According to hybrid DFT (HSE06), a sheet of monoclinic S7 Se1 Sn3 Ti1 [Cm, No. 8] (layer number N = 1) has a calculated Eg^dir of 1.330 eV.
According to HSE06@PBE, the (001) surface of monoclinic Ge1 O4 Si1 [C2, No. 5] (19.0 Å slab) has a calculated Eg^dir of 5.070 eV.
According to HSE06@PBE, B3N2P [Imm2] has a calculated Eg^dir of 1.439 eV.
According to DFT-PBE, the (100) surface of β-InGaO3 (12.9 Å slab) has a calculated Eg^dir of 1.709 eV. As measured, bulk InGaO3 (β-Ga2O3 type, C2/m) has a band gap of 3.3 eV (approximate).